Calculated properties

Within DFT-PBEsol, CsLaIn2Br6 [R3] (remark: without LO-TO splitting) is found to have a highest Γ-point phonon frequency of 152 cm⁻¹.

tetragonal Al₂InP₂Sb [I4̄m2, no. 119] (under an applied pressure of 4 GPa) was studied in SCAN, where its volume per atom equals 23.6 Å^3/atom.

orthorhombic Pb₂Sn₃S₂Se₃ [Imm2, no. 44] was studied in DFT (r2SCAN) (remark: doubtful: the cell and its end members may not have kept one structure), where its energy relative to the composition-weighted average of Pb₅S₂Se₃ and Sn₅S₂Se₃ in their Immm forms equals 1.007 meV atom⁻¹.

cubic TaAlO₄ [F4̄3m, no. 216] (with the lattice vectors of AlVO₄) was studied in hybrid DFT (HSE06), where its average distance from each atom to its closest neighbor equals 1.675 angstrom and its average nearest-neighbor distance at the 4-coordinate Ta site equals 1.780 angstrom.

Within DFT-PBEsol, tetragonal SrS₂ [I4/mcm, no. 140] is found to have a bulk modulus B of 54 GPa.

Within DFT-PBEsol, cubic YK₂O₆I [Fm3̄m, no. 225] is found to have a VRH Poisson's ratio of 0.239, a vL (polycrystal) of 7.035 km/s, an isotropic aggregate VS of 4.119 km/s and a Debye temperature from elastic constants of 566.2 K.

Within DFT (r2SCAN), monoclinic ordered Mg₀.₅Cd₀.₂₅Zn₀.₂₅Se₀.₇₅S₀.₂₅ [Cm, no. 8] is found to have a volume per atom of 25.1 Å^3/atom.

Pb4SeS2Te [C2/m] was studied in DFT (LDA) (remark: doubtful: it includes the strain energy of another functional's geometry), where its energy relative to the composition-weighted average of Pb₄S₃Te and Pb₄Se₃Te in their C2/m forms equals -2.150 meV atom⁻¹.

Within DFT-PBEsol, Ga2AsBi [I-42d] (remark: without LO-TO splitting) is found to have a highest Γ-point phonon frequency of 245 cm⁻¹.

Within LAK, orthorhombic ScAgSiSn [Pmmm, no. 47] is found to have an enthalpy of formation of -0.07 eV per atom.

Within DFT (r2SCAN), triclinic ZnAgKSeS [P1̄, no. 2] is found to have an average electron effective mass of 0.32 m_0.

TiPt2Ga [P63/mmc] was studied in hybrid DFT (HSE06), where its N(E) within ~0.2 eV of EF equals 0.333 states/eV per atom.

Within DFT (r2SCAN), tetragonal Al₄Cr₅Si [P4/mmm, no. 123] is found to have a net spin moment of 1.31 μB per atom.

tetragonal Al₂CaSe₄ [I4̄, no. 82] was studied in PET-OMat-S (machine-learned potential), where its bulk modulus B equals 21 GPa.

Within PET-MAD-S 1.6 (machine-learned potential), Zr4Si7Ge [Cm] is found to have a bulk modulus B of 114 GPa.

tetragonal ZnAgHf₄ [P4/mmm, no. 123] was studied in DFT (LDA), where its N(E) within ~0.2 eV of EF equals 0.686 states/eV per atom.

monoclinic Ge₂TeS₂ [Cc, no. 9] was studied in DFT (r2SCAN), where its average high-frequency dielectric constant equals 5.590 and its zero-frequency electronic refractive index (directional average) equals 2.364.

Within DFT-PBEsol, trigonal Co₂Pd₃Mg [P3̄m1, no. 164] is found to have a volume per atom of 13.6 Å^3/atom.

Within hybrid DFT (HSE06), monoclinic Al₂AgO₃I [Cm, no. 8] is found to have an enthalpy of formation of -1.94 eV per atom.

tetragonal Fe₃Ti₂Y [P4/mmm, no. 123] was studied in DFT (r2SCAN), where its frequency of the lowest Γ-point optical mode (negative values denote imaginary frequencies) equals 97.92 cm⁻¹.

monoclinic TaLiF₆ [C2/m, no. 12] (with the lattice vectors of LiVF₆) was studied in hybrid DFT (HSE06), where its theoretical smallest valence-to-conduction band gap at the same k-point equals 8.536 eV.

Within DFT-PBEsol, orthorhombic SnRuCoMn [Pmmm, no. 47] is found to have an enthalpy of formation of 0.01 eV per atom.

Within DFT (r2SCAN), Ta2NbAsP2 [Amm2] (remark: doubtful) is found to have an intrinsic resistivity at 300 K of 23.3 uOhm cm.

Within evGW@r²SCAN, MgCd2HgSeTe3 [Cm] is found to have a theoretical smallest valence-to-conduction band gap at the same k-point of 1.454 eV.